Computed values

SiC (carborundum) (space group P63/mmc, #194) was studied in MACE-MPA-0 (machine-learned potential), where its energy relative to the R3m structure equals 895.7 meV/atom.